Calculated properties

crystal & symmetry & system & functional & remark & result & experiment \\
\hline
Ti₃VSi₂C₂ & P3m1, trigonal & - & r²SCAN & - & a-axis lattice constant 3.010 Å; c-axis length 12.64 Å & - \\
TiSb₂ & - & (101) film, t ≈ 11 Å, outermost Sb atoms replaced with Pb & PBEsol & - & work function Φ 3.98 eV & - \\
ordered LaAl₀.₅Ga₀.₅O₃ & R3̄, rhombohedral & - & PBE+D3 & - & theoretical E_gap 4.40 eV & - \\
YAl₂Ge₂ & P3̄m1, trigonal & (112̄0)-oriented surface, 6.4 Å thick & LDA & - & work function Φ 4.11 eV & - \\
ordered Ga₀.₅Al₀.₅P & R3m, rhombohedral & (112̄0)-oriented surface, 7.7 Å thick & r2SCAN+D3(BJ) & doubtful: it includes the strain energy of another functional's geometry & E_surf 1.12 J/m2 & - \\
hexagonal MoTe₂ & - & - & rVV10 & - & a-axis lattice constant 3.598 Å; c-axis length 14.24 Å & a = 3.522 Å (2H (α)) \\
CoCuO₄ & Cmmm, orthorhombic & - & PBEsol & - & a-axis lattice constant 6.044 Å; lattice parameter b 6.194 Å; c-axis length 2.904 Å; mass density 5.697 g cm⁻³; mean nearest-neighbour (NN) spacing 1.831 Å; average distance from Cu to its 6 nearest neighbors 1.917 Å & - \\
Nb2S3Se & P3m1 & Ta substituting for Nb (site 4 of 4), 25% Ta & PBE+D3(BJ) & - & a-axis lattice constant 3.335 Å; c-axis length 24.28 Å; average distance from the dopant site to its 6 nearest neighbors 2.526 Å; ΔV/V (per-atom volumes) 0.184 % & - \\
SnHfGeSiO8 & Pmmm & - & r²SCAN & - & bulk elastic modulus 243 GPa & - \\
Zr₂Ta₃ & R3̄m, rhombohedral & (0001)-oriented surface, 4.9 Å thick & PBE & - & theoretical E_gap 0.00 eV & - \\
CoAl₅ & - & (001) film, film thickness ~13 Å, {111}-oriented with respect to the parent cubic axes, Ga in place of the outermost Al & PBEsol & - & work function Φ 4.17 eV & - \\
brookite TiO₂ & Pbca, orthorhombic & (010)-oriented surface, 13.9 Å thick & PBE & - & valence band maximum below the vacuum level 7.74 eV & TiO2 (phase not stated): ionisation energy 7.3 eV \\
Ti₂NbN₃ & Immm, orthorhombic & (010)-oriented surface, 8.6 Å thick & PET-OMat-S (machine-learned potential) & - & E_surf 0.99 J/m2 & - \\
Ta₄N₅ & I4/m, tetragonal & point defect Va_Ta×, 36-atom simulation cell & r²SCAN & - & DOS within ~0.4 eV of EF 0.155 states/eV per atom & - \\
Al₄In₂PAs₅ & Pm, monoclinic & - & PET-MAD-S 1.6 (machine-learned potential) & - & Hill shear modulus 34.82 GPa; modulus of elasticity (Hill average) 88.66 GPa; maximum zone-centre vibrational frequency of the computational cell 403.0 cm⁻¹; mixing enthalpy with respect to Pm In₆PAs₅ and Pm Al₆PAs₅ 14.24 meV per atom; νH 0.273; Vickers hardness HV from an empirical formula 5.258 GPa & - \\
ordered AlP₀.₂₅As₀.₇₅ & Pmm2, orthorhombic & - & PET-OMAD-S (machine-learned potential) & - & bulk elastic modulus 71 GPa & - \\
Ag₃PS₄ & Pmn2₁, orthorhombic & (100)-oriented surface, 7.5 Å thick & PET-OMAD-S+D3(BJ) (machine-learned potential) & - & E_surf 0.64 J/m2 & - \\
Ti₃Mo₄ & C2/m, monoclinic & (110)-oriented surface, 8.5 Å thick & PET-OMat-S (machine-learned potential) & - & E_surf 2.40 J/m2 & - \\
W3MoSe6Te2 & P3m1 & - & LDA & - & theoretical largest gap near EF 0.422 eV; theoretical energy separation between the highest filled and lowest empty states 0.422 eV & - \\
Sc7InN8 & C2/m & neutral Sc vacancy (site 4 of 4), 32-atom cell & PBE & - & theoretical largest gap near EF 0.877 eV; theoretical energy separation between the highest filled and lowest empty states 0.000 eV & - \\
ordered GaTe₀.₂₅Se₀.₇₅ & P2/m, monoclinic & sheet, 2L & HSE06@PBE & - & valence band maximum below the vacuum level 5.81 eV & - \\
MnFe & P4/mmm, tetragonal & (110)-oriented surface, 3.4 Å thick & MEAM (force field) & - & E_surf 1.84 J/m2 & - \\
ordered Cs₀.₅Rb₁.₅PdBiAs & Amm2, orthorhombic & - & HSE06@PBE & - & theoretical E_gap 1.00 eV & - \\
Ti₂TaMoSi₄ & Pmm2, orthorhombic & - & PBE & - & DOS within ~0.4 eV of EF 0.511 states/eV per atom & - \\